First-principles data

Mg_Ga in ordered Ga0.25Al0.75N [P-43m] was studied in DD-RSH-CAM (remark: further charges may be stable), where its charge-state transition level (0/−) referenced to the VBM equals 1.37 eV and its charge-state transition level (0/−) under the CBM equals 4.12 eV.
Within r2SCAN with HSE06 band edges, Si_N in pyrite-type GeN2 is found to have a charge-state transition level (0/−) referenced to the VBM of 1.09 eV and a charge-state transition level (0/−) under the CBM of 2.77 eV.